Calculated properties

- one absorbed water molecule (undissociated or split into a hydroxyl pair) in amorphous InGaZnO₄ prepared at a cooling rate of 3 K/ps, at a site beside a void where it rests at charge 0 as two hydroxyls, with O bonded to Ga at 1.90 Å, In at 2.29 Å, and O bonded to Ga at 1.99 Å, Ga at 2.05 Å, Zn at 2.21 Å: HSE06 (relaxed in HSE06) (remark: a learned potential made the glass; not checked against measurements, and a related check on crystals missed; one site in one model) energy as two hydroxyls less that as the whole molecule -0.43 eV
- O adatom on clean rutile GeO₂(110), coverage 0.93 per nm²: RPBE-D3//r2SCAN+rVV10 (remark: not checked against measurements; depends on the slab's thickness) adsorption energy (negative if bound) -1.73 eV, adsorption energy (against half a free O2 molecule) 1.17 eV
- amorphous HfO2 with 6.7 OH per nm², carrying the product of MoF6 → MoF5* + F* (with one of the surface's O pulled off it and onto the Mo in the product's settled form), H2 adsorbed, 1.19 nm² cell: HSE06-D3(BJ)//r2SCAN+rVV10 (remark: not checked against measurements; one patch of a glass that a learned potential made; the precursor's own reaction is doubtful) molecular adsorption energy (negative if bound) -0.07 eV
- OH-terminated α-cristobalite SiO₂(101) bearing 4.9 single Si–OH groups per square nanometer, Al atom (in C2H6AlO3; bonded to 2 C, and to 2 O of the surface) of the adsorbed product of the step O-AlMe2* + O3 → O-AlMe(CH2-OOOH)* (earlier: AlMe3 monomer binds at O-H and loses Me as CH4), coverage 0.61 per nm²: HSE06 ΔSCF on r2SCAN+rVV10 geometries (remark: its lab check passed, but had no case like this; its calibration, in a metal, may not carry over; the product may have lower forms) core-level Al 2p3/2 binding energy (from the vacuum level of the adsorbate-free surface, calibrated to one measured line) 79.45 eV
- Si0.5Ge0.5(100)-(2×1), with one Cl on each dimer atom, etch step (*Ge)GeCl3 → *GeCl + GeCl2(g) (GeCl2 leaving; once the site has reacted with 2 Cl2), at a site where one Ge atom starts bonded to Cl at 2.17, Cl at 2.17, Cl at 2.18, Ge at 2.57 Å, 1.22 nm² cell: transition-state theory on rev-vdW-DF2//r2SCAN+rVV10 (remark: r2SCAN+rVV10 missed its lab check on barriers; a lower path may exist; includes the strain of a crowded layer; one random arrangement of the alloy) log10 of the rate constant of crossing the barrier in s⁻¹ (25 °C) 8.6, log10 of the rate constant of crossing the barrier in s⁻¹ (250 °C) 10.6, log10 of the rate constant of crossing the barrier in s⁻¹ (600 °C) 11.7
- tetragonal Hf₀.₅Zr₀.₅O₂:La,Nb (P42/nmc, 12.5% La and 12.5% Nb relative to all cations), stress-free, one quasi-random Hf12Zr12La4Nb4O64 cell: r2SCAN+rVV10 (remark: the tetragonal cell is distorted, and is tetragonal only on average) density 7.753 g/cm³, effective polar phonon frequency 224 cm-1
- beta-Si3N4 (P63/m), Si on N's site next to interstitial H, charge -1, spin 1/2, on the N site with 3 Si at a mean 1.74 Å, about C1 symmetry, nucleus: Si with 1 H at 1.57 Å and 3 Si at 2.14 to 2.22 Å, part of the defect and with the most spin: PBEsol on HSE06 geometries (remark: this charge is never the stable one; the isotropic part lacks core polarization) isotropic ²⁹Si hyperfine coupling a -456 MHz, axial ²⁹Si hyperfine coupling b (A∥ = a + 2b) 8.26 MHz
- an isolated pair of neutral Zr and Mo atoms, lowest electronic state found, head-on collision, by centre-of-mass energy: scalar-relativistic LDA (remark: not checked against measurements) distance of closest approach (at 1 eV) 1.606 Å, distance of closest approach (at 3 eV) 1.565 Å, distance of closest approach (at 10 eV) 1.470 Å, distance of closest approach (at 30 eV) 1.324 Å, distance of closest approach (at 100 eV) 1.112 Å, distance of closest approach (at 300 eV) 0.900 Å